Simulation summary

| Formula | Space group | System | Method | Result |
|---|---|---|---|---|
| WC3O8 | C2, monoclinic | - | LDA | volume 8.9 Å³/atom |
| Ti2WAl9 | P4/mmm, tetragonal | -1.6% uniaxial deformation along [001] | PBEsol | density of states within about 0.4 eV of the Fermi level 0.603 states/eV per atom |
| HfZrSe4 | - | nanosheet | HSE06@PBE | calculated band gap 1.32 eV |
| Co2Cu3Al2 | R3m, rhombohedral | +1% biaxial strain parallel to (0001) | PET-OMat-S (machine-learned potential) | volume 12.6 Å³/atom |